First-principles data

transition-state theory on r2SCAN+rVV10 (no better than guessing on published processes) predicts that the initial uptake of MoOCl4 with no inhibitor on amorphous MoO$_3$ surface (4.1 OH nm⁻²) representing the native oxide on Mo relative to the amorphous SiO$_2$ surface (4.1 OH nm⁻²) (under 10 Pa of precursor) (remark: this method missed its lab check on sticking probabilities; first steps on ideal surfaces, not a film's selectivity; one patch of a glass that a learned potential made; the limits are for a further step that takes 1 s or no time; the slab has a lower form; this approach missed its lab check on selectivity; uptake on oxidised Mo is rough) has a lower limit of log10 of the uptake rate on oxidised Mo over that on SiO2 (250 °C) of -7.8, a lower limit of log10 of the uptake rate on oxidised Mo over that on SiO2 (400 °C) of -9.2, a lower limit of log10 of the uptake rate on oxidised Mo over that on SiO2 (550 °C) of -9.8, a upper limit of log10 of the uptake rate on oxidised Mo over that on SiO2 (250 °C) of -1.9, a upper limit of log10 of the uptake rate on oxidised Mo over that on SiO2 (400 °C) of -1.6 and a upper limit of log10 of the uptake rate on oxidised Mo over that on SiO2 (550 °C) of -1.2.